Calculations on an O atom (neighbours Ga at 1.87 Å (which has 4 O), Zn at 1.88 Å (4 O), Ga at 2.07 Å (5 O), Zn at 2.20 Å (4 O)) in amorphous InGaZnO4 of low density (5.53 g/cm³) (defect-free, quenched sample 2, 1 eV broadening, energy scale calibrated to ZnO's measured peak) with r2SCAN with a full core hole (remark: not checked against measurements; a learned potential made the glass) yield a peak absorption cross section at the oxygen K edge (1st peak out of 2) of 1.29 Mb and an absolute height of the 2nd of 2 peaks in the oxygen K-edge absorption spectrum of 0.54 Mb. Calculations on an O atom (neighbours Ga at 1.82 Å (which has 4 O), Ga at 1.87 Å (3 O), Zn at 2.04 Å (5 O); 3.13 Å from the defect) at an O vacancy (charge 0; the missing O was bonded to 1 Ga and 2 Zn; nearest metals Ga at 1.6 Å, Zn at 1.7 Å, Zn at 1.8 Å, In at 3.0 Å and Ga at 3.4 Å) in amorphous In-Ga-Zn-O (In:Ga:Zn = 5:1:3) (broadened by 1 eV, energy scale aligned to the experimental peak of ZnO) with r2SCAN with a full core hole (remark: not checked against measurements; a learned potential made the glass) yield a peak absorption cross section at the oxygen K edge (1st peak out of 2) of 1.34 Mb and an absolute height of the 2nd of 2 peaks in the oxygen K-edge absorption spectrum of 0.52 Mb. Calculations on an O atom (neighbours Ga at 1.96 Å (which has 4 O), In at 2.12 Å (5 O), Zn at 2.13 Å (4 O), In at 2.16 Å (5 O)) in amorphous In-Ga-Zn-O (In:Ga:Zn = 2:1:1) (sample 2, generated by quenching, no defect introduced, smeared by 1 eV, energy axis anchored to the peak position measured for ZnO) with r2SCAN with half a core hole (remark: not checked against measurements; a learned potential made the glass) yield a peak absorption cross section at the oxygen K edge (1st peak out of 4) of 0.80 Mb, an absolute height of the 2nd of 4 peaks in the oxygen K-edge absorption spectrum of 1.23 Mb, a maximum cross-section of the 3rd of 4 peaks in the O K-edge absorption spectrum of 1.13 Mb and an absolute height of the 4th of 4 oxygen K-edge XAS peaks of 0.50 Mb. Calculations on an O atom (neighbours Zn at 1.96 Å (which has 4 O), In at 2.08 Å (6 O), In at 2.17 Å (5 O), Zn at 2.31 Å (5 O); 2.68 Å from the defect) at an O vacancy (charge 0; the missing O was bonded to 2 In and 1 Zn; nearest metals In at 1.7 Å, Zn at 1.7 Å, In at 1.8 Å, Zn at 3.4 Å and Zn at 3.5 Å) in amorphous In-Zn oxide (In:Zn = 1:1) (1 eV broadening, energy scale calibrated to ZnO's measured peak) with LAK with a full core hole on r2SCAN geometries (remark: not checked against measurements; a learned potential made the glass) yield a peak absorption cross section at the oxygen K edge (1st peak out of 4) of 0.83 Mb, an absolute height of the 2nd of 4 peaks in the oxygen K-edge absorption spectrum of 0.68 Mb, a maximum cross-section of the 3rd of 4 peaks in the O K-edge absorption spectrum of 0.72 Mb and an absolute height of the 4th of 4 oxygen K-edge XAS peaks of 0.44 Mb. Calculations on an O atom (neighbours Ga at 1.76 Å (which has 4 O), Ga at 1.80 Å (4 O)) in amorphous Ga<sub>2</sub>O<sub>3</sub> (sample 3, generated by quenching, no defect introduced, smeared by 1 eV, energy axis anchored to the peak position measured for ZnO) with LAK with a full core hole on r2SCAN geometries (remark: not checked against measurements; a learned potential made the glass) yield a peak absorption cross section at the oxygen K edge (1st peak out of 4) of 0.94 Mb, an absolute height of the 2nd of 4 peaks in the oxygen K-edge absorption spectrum of 0.77 Mb, a maximum cross-section of the 3rd of 4 peaks in the O K-edge absorption spectrum of 0.40 Mb and an absolute height of the 4th of 4 oxygen K-edge XAS peaks of 0.41 Mb. With LAK with a full core hole on r2SCAN geometries, we obtain for an O atom (neighbours Zn at 1.87 Å (which has 4 O), Zn at 1.89 Å (4 O), Zn at 1.89 Å (5 O); 1.98 Å from the defect) at an O vacancy (charge +2; the missing O was bonded to 1 Ga and 3 Zn; nearest metals Zn at 1.8 Å, Zn at 2.3 Å, Zn at 2.3 Å, Ga at 2.3 Å and Ga at 3.2 Å) in amorphous In-Ga-Zn oxide (In:Ga:Zn = 1:1:4) (1 eV broadening, energy scale calibrated to ZnO's measured peak) (remark: not checked against measurements; a learned potential made the glass; includes a lasting rearrangement of the glass) a peak absorption cross section at the oxygen K edge (1st peak out of 3) of 0.92 Mb, an absolute height of the 2nd of 3 peaks in the oxygen K-edge absorption spectrum of 0.45 Mb and a maximum cross-section of the 3rd of 3 peaks in the O K-edge absorption spectrum of 0.35 Mb. Calculations on an O atom (neighbours Ga at 1.79 Å (which has 4 O), Zn at 1.94 Å (4 O), Zn at 2.05 Å (4 O)) in amorphous In-Ga-Zn oxide (In:Ga:Zn = 3:1:2) (defect-free, quenched sample 4, 1 eV broadening, energy scale calibrated to ZnO's measured peak) with LAK with a full core hole on r2SCAN geometries (remark: not checked against measurements; a learned potential made the glass) yield a peak absorption cross section at the oxygen K edge (1st peak out of 3) of 1.01 Mb, an absolute height of the 2nd of 3 peaks in the oxygen K-edge absorption spectrum of 0.90 Mb and a maximum cross-section of the 3rd of 3 peaks in the O K-edge absorption spectrum of 0.65 Mb. Calculations on an O atom (of a hydroxyl; neighbours Zn at 2.09 Å (which has 5 O), In at 2.18 Å (6 O), In at 2.34 Å (6 O); H at 0.994 Å; 0.99 Å from the defect) at interstitial H (charge +1; as a hydroxyl; nearest metals Zn at 2.3 Å, In at 2.6 Å, In at 2.6 Å, Zn at 2.6 Å and In at 3.0 Å) in amorphous In-Ga-Zn oxide (In:Ga:Zn = 4:2:3) (1 eV broadening, energy scale calibrated to ZnO's measured peak) with r2SCAN with half a core hole (remark: not checked against measurements; a learned potential made the glass; the structure isn't a minimum in HSE06; includes a lasting rearrangement of the glass) yield a peak absorption cross section at the oxygen K edge (1st peak out of 2) of 0.85 Mb and an absolute height of the 2nd of 2 peaks in the oxygen K-edge absorption spectrum of 1.19 Mb. With r2SCAN with a full core hole, we obtain for an O atom (neighbours Zn at 1.97 Å (which has 4 O), Zn at 2.02 Å (4 O), In at 2.11 Å (5 O), Zn at 2.12 Å (5 O)) in amorphous In-Ga-Zn-O (In:Ga:Zn = 5:1:6) (sample 1, generated by quenching, no defect introduced, smeared by 1 eV, energy axis anchored to the peak position measured for ZnO) (remark: not checked against measurements; a learned potential made the glass) a peak absorption cross section at the oxygen K edge (1st peak out of 3) of 1.01 Mb, an absolute height of the 2nd of 3 peaks in the oxygen K-edge absorption spectrum of 0.85 Mb and a maximum cross-section of the 3rd of 3 peaks in the O K-edge absorption spectrum of 0.61 Mb. With r2SCAN with a full core hole, we obtain for an O atom (neighbours In at 2.14 Å (which has 5 O), In at 2.14 Å (5 O), In at 2.15 Å (5 O), In at 2.23 Å (5 O)) in amorphous In<sub>2</sub>O<sub>3</sub> (sample 4, generated by quenching, no defect introduced, smeared by 1 eV, energy axis anchored to the peak position measured for ZnO) (remark: not checked against measurements; a learned potential made the glass) a peak absorption cross section at the oxygen K edge (1st peak out of 2) of 1.06 Mb and an absolute height of the 2nd of 2 peaks in the oxygen K-edge absorption spectrum of 0.98 Mb. Calculations on an O atom (neighbours In at 2.11 Å (which has 5 O), In at 2.23 Å (4 O), In at 2.25 Å (5 O), In at 2.34 Å (5 O); 2.09 Å from the defect) at an O vacancy (charge +2; the missing O was bonded to 4 In; nearest metals In at 2.1 Å, In at 2.3 Å, In at 2.7 Å, In at 2.9 Å and In at 3.2 Å) in amorphous In-Ga-Zn-O (In:Ga:Zn = 10:1:1) (broadened by 1 eV, energy scale aligned to the experimental peak of ZnO) with LAK with a full core hole on r2SCAN geometries (remark: not checked against measurements; a learned potential made the glass) yield a peak absorption cross section at the oxygen K edge (1st peak out of 4) of 1.15 Mb, an absolute height of the 2nd of 4 peaks in the oxygen K-edge absorption spectrum of 0.58 Mb, a maximum cross-section of the 3rd of 4 peaks in the O K-edge absorption spectrum of 0.61 Mb and an absolute height of the 4th of 4 oxygen K-edge XAS peaks of 0.44 Mb. Calculations on an O atom (neighbours Ga at 1.89 Å (which has 5 O), In at 2.02 Å (6 O), In at 2.19 Å (5 O)) in amorphous In-Ga-O with In:Ga = 1:1 (sample 1, generated by quenching, no defect introduced, smeared by 1 eV, energy axis anchored to the peak position measured for ZnO) with r2SCAN with a full core hole (remark: not checked against measurements; a learned potential made the glass) yield a peak absorption cross section at the oxygen K edge (1st peak out of 3) of 0.98 Mb, an absolute height of the 2nd of 3 peaks in the oxygen K-edge absorption spectrum of 0.63 Mb and a maximum cross-section of the 3rd of 3 peaks in the O K-edge absorption spectrum of 0.65 Mb. With r2SCAN with a full core hole, we obtain for an O atom (neighbours Ga at 1.78 Å (which has 4 O), Ga at 1.85 Å (4 O), In at 2.16 Å (6 O); 2.92 Å from the defect) at an O vacancy (charge +2; the missing O was bonded to 1 In and 2 Ga; nearest metals Ga at 2.6 Å, In at 2.7 Å, Ga at 2.8 Å, Zn at 3.3 Å and Ga at 3.3 Å) in amorphous In-Ga-Zn oxide (In:Ga:Zn = 2:1:2) (1 eV broadening, energy scale calibrated to ZnO's measured peak) (remark: not checked against measurements; a learned potential made the glass) a peak absorption cross section at the oxygen K edge (1st peak out of 2) of 0.83 Mb and an absolute height of the 2nd of 2 peaks in the oxygen K-edge absorption spectrum of 1.00 Mb. With r2SCAN with half a core hole, we obtain for an O atom (neighbours Ga at 1.88 Å (which has 4 O), Zn at 1.96 Å (4 O), In at 2.06 Å (6 O)) in amorphous In-Ga-Zn-O (In:Ga:Zn = 2:2:1) (sample 4, generated by quenching, no defect introduced, smeared by 1 eV, energy axis anchored to the peak position measured for ZnO) (remark: not checked against measurements; a learned potential made the glass) a peak absorption cross section at the oxygen K edge (1st peak out of 3) of 0.99 Mb, an absolute height of the 2nd of 3 peaks in the oxygen K-edge absorption spectrum of 0.87 Mb and a maximum cross-section of the 3rd of 3 peaks in the O K-edge absorption spectrum of 0.44 Mb. Calculations on an O atom (neighbours Ga at 1.83 Å (which has 4 O), In at 2.10 Å (6 O), In at 2.14 Å (5 O)) in amorphous In-Ga-Zn oxide (In:Ga:Zn = 1:2:1) (defect-free, quenched sample 4, 1 eV broadening, energy scale calibrated to ZnO's measured peak) with r2SCAN with half a core hole (remark: not checked against measurements; a learned potential made the glass) yield a peak absorption cross section at the oxygen K edge (1st peak out of 3) of 1.07 Mb, an absolute height of the 2nd of 3 peaks in the oxygen K-edge absorption spectrum of 0.86 Mb and a maximum cross-section of the 3rd of 3 peaks in the O K-edge absorption spectrum of 0.49 Mb. Calculations on an O atom (of a hydroxyl; neighbours Zn at 2.00 Å (which has 4 O), Zn at 2.12 Å (5 O), Zn at 2.19 Å (5 O); H at 0.990 Å; 0.99 Å from the defect) at interstitial H (charge +1; as a hydroxyl; nearest metals Zn at 2.4 Å, Zn at 2.5 Å, Zn at 2.6 Å, Zn at 2.8 Å and Zn at 2.9 Å) in amorphous In-Ga-Zn-O (In:Ga:Zn = 1:3:6) (broadened by 1 eV, energy scale aligned to the experimental peak of ZnO) with LAK with a full core hole on r2SCAN geometries (remark: not checked against measurements; a learned potential made the glass; includes a lasting rearrangement of the glass) yield a peak absorption cross section at the oxygen K edge (1st peak out of 2) of 1.01 Mb and an absolute height of the 2nd of 2 peaks in the oxygen K-edge absorption spectrum of 1.61 Mb. With LAK with a full core hole on r2SCAN geometries, we obtain for an O atom (neighbours Ga at 1.86 Å (which has 5 O), Ga at 1.87 Å (4 O), In at 2.18 Å (5 O)) in amorphous In-Ga-Zn oxide (In:Ga:Zn = 1:3:2) (defect-free, quenched sample 3, 1 eV broadening, energy scale calibrated to ZnO's measured peak) (remark: not checked against measurements; a learned potential made the glass) a peak absorption cross section at the oxygen K edge (1st peak out of 4) of 0.95 Mb, an absolute height of the 2nd of 4 peaks in the oxygen K-edge absorption spectrum of 0.66 Mb, a maximum cross-section of the 3rd of 4 peaks in the O K-edge absorption spectrum of 0.63 Mb and an absolute height of the 4th of 4 oxygen K-edge XAS peaks of 0.37 Mb. Calculations on an O atom (neighbours Zn at 1.91 Å (which has 4 O), Zn at 1.93 Å (4 O), Zn at 2.00 Å (4 O), In at 2.11 Å (6 O)) in amorphous In-Zn-O with In:Zn = 1:3 (sample 3, generated by quenching, no defect introduced, smeared by 1 eV, energy axis anchored to the peak position measured for ZnO) with r2SCAN with a full core hole (remark: not checked against measurements; a learned potential made the glass) yield a peak absorption cross section at the oxygen K edge (1st peak out of 2) of 0.82 Mb and an absolute height of the 2nd of 2 peaks in the oxygen K-edge absorption spectrum of 1.31 Mb. With r2SCAN with half a core hole, we obtain for an O atom (neighbours Ga at 1.98 Å (which has 5 O), Zn at 1.99 Å (4 O), In at 2.08 Å (5 O), In at 2.20 Å (6 O)) in amorphous In-Ga-Zn oxide (In:Ga:Zn = 3:1:1) (defect-free, quenched sample 1, 1 eV broadening, energy scale calibrated to ZnO's measured peak) (remark: not checked against measurements; a learned potential made the glass) a peak absorption cross section at the oxygen K edge (1st peak out of 3) of 0.98 Mb, an absolute height of the 2nd of 3 peaks in the oxygen K-edge absorption spectrum of 1.07 Mb and a maximum cross-section of the 3rd of 3 peaks in the O K-edge absorption spectrum of 0.49 Mb. Calculations on an O atom (neighbours In at 2.07 Å (which has 6 O), In at 2.07 Å (5 O), In at 2.11 Å (6 O)) in amorphous In-Ga-O with In:Ga = 3:1 (sample 4, generated by quenching, no defect introduced, smeared by 1 eV, energy axis anchored to the peak position measured for ZnO) with r2SCAN with half a core hole (remark: not checked against measurements; a learned potential made the glass) yield a peak absorption cross section at the oxygen K edge (1st peak out of 2) of 1.18 Mb and an absolute height of the 2nd of 2 peaks in the oxygen K-edge absorption spectrum of 0.94 Mb.